First-principles data

Task: estimate the HSE06 hybrid DFT result for Pt (I4/mmm).
Answer: density of states within about 0.2 eV of the Fermi energy 0.905 states/eV per atom and mean magnitude of the group velocity on the Fermi surface 7.924 10⁵ m/s

Q: What does PET-OMAD-S (machine-learned potential) give for Hf2NbGe (P4/mmm, No. 123) (remark: without LO-TO splitting)?
A: The highest phonon wavenumber at q = 0 (without LO–TO splitting) is 198 1/cm.

Task: estimate the DFT (PBEsol) result for rock-salt TiC (Fm-3m, No. 225) (+1.5% uniaxial strain along [110], other dimensions held) (remark: without LO-TO splitting).
Answer: highest phonon wavenumber at q = 0 (without LO–TO splitting) 539 1/cm

Task: estimate the DFT (PBEsol) result for In4AlP4As (Imm2, No. 44) (+3% biaxial strain in the (010) plane).
Answer: minimum optical phonon frequency ω_min at the Γ point (imaginary modes negative) 50.05 1/cm

Task: estimate the PET-OMat-S+D3(BJ) (machine-learned potential) result for K2HfH6 (P-62m, No. 189).
Answer: E_form -0.4 eV/atom

Q: What does r2SCAN meta-GGA give for Mg4ZnS5 (R-3m, No. 166)?
A: The crystal density is 3.093 g/cm^3, the mean nearest-neighbour distance is 2.582 Å, the unit cell dimension a is 3.661 Å, the lattice parameter c is 44.79 Å and the average nearest-neighbor distance at the 6-coordinate S site is 2.588 Å.

Q: What does HSE06 hybrid DFT give for Y2GaAlC (P4/mmm)?
A: The density of states within about 0.2 eV of the Fermi energy is 0.181 states/eV per atom, the arithmetic mean of the Voigt and Reuss shear moduli is 72.82 GPa, the VRH-averaged elastic modulus E is 174.9 GPa, the elastic tensor component C11 is 201.6 GPa, the elastic tensor component C12 is 11.71 GPa and the elastic tensor component C13 is 67.05 GPa.

Q: What does PET-OMat-S (machine-learned potential) give for Cs3AgF6 (P-1) (at 4 GPa)?
A: The volume per atom is 20 Å3/atom.